{"compound": "BaHfS3", "space_group": "Cmmm", "system": "Nb substituting for Hf, 1 in 6", "method": "DFT-LDA", "theoretical largest energy gap near the Fermi level [eV]": 0.262, "theoretical E_gap (HOMO-LUMO) [eV]": 0.000}
{"compound": "monoclinic ZrPt3S3Se5", "space_group": "Pm", "method": "r²SCAN", "theoretical largest energy gap near the Fermi level [eV]": 0.395, "theoretical E_gap (HOMO-LUMO) [eV]": 0.395}
{"compound": "rhombohedral ordered Cs2S0.5Se0.5", "space_group": "R-3m", "system": "Cl_S defect, substituted fraction x = 1/4", "method": "HSE", "theoretical largest energy gap near the Fermi level [eV]": 2.136, "maximum atom-resolved spin moment [Bohr magnetons]": 0.004}
{"compound": "cubic perovskite potassium nickel trifluoride", "method": "r²SCAN", "remark": "doubtful: two programs disagree under PBEsol", "theoretical largest energy gap near the Fermi level [eV]": 3.200, "theoretical E_gap (HOMO-LUMO) [eV]": 3.200, "measured": "band gap 6.2 eV (cubic perovskite, approximate value)"}